Computed values

Compound & Space group & System & Method & Remark & Substitution energy [eV] \\
\hline
Li3Mg2 & P3m1, no. 156 & substitutional Cd impurity at the Li site (Cd_Li) (site 2 of 6), on 1 of 24 sublattice sites & PET-MAD-S 1.6 (machine-learned potential) & - & -0.7 \\
MgAgSb & I-4m2 & Te substituting for Sb, under +1.2% of biaxial strain in the (001) plane, 1 in 8 & DFT (PBEsol) & - & 0.1 \\
HgCdSTe & P-4m2, no. 115 & substitutional Cl impurity at the S site (Cl_S), on 1 of 8 sublattice sites & DFT (PBE) & - & -0.5 \\
TaMo3S8 & P-6m2, no. 187 & substitutional P impurity at the S site (P_S) (site 1 of 4), on 1 of 24 sublattice sites & PBE+D3(BJ) & - & 2.2 \\
Ge5Si9 & R3m, no. 160 & substitutional Sn impurity at the Ge site (Sn_Ge) (site 4 of 5), on 1 of 15 sublattice sites & PET-OMat-S (machine-learned potential) & - & 0.5 \\
ordered InP0.5Sb0.5 & R3m, no. 160 & substitutional Pb impurity at the In site (Pb_In) (next to 1 P and 3 Sb), on 1 of 14 sublattice sites & DFT (PBEsol) & - & 1.1 \\
ordered InSb0.25As0.75 & P-43m, no. 215 & substitutional Sn impurity at the Sb site (Sn_Sb), on 1 of 4 sublattice sites & DFT (PBE) & doubtful: it includes the strain energy of another functional's geometry & 0.9 \\
rock-salt ZrN & Fm-3m, no. 225 & substitutional Pb impurity at the Zr site (Pb_Zr), on 1 of 16 sublattice sites & DFT (PBE) & doubtful: it includes the strain energy of another functional's geometry & 7.0 \\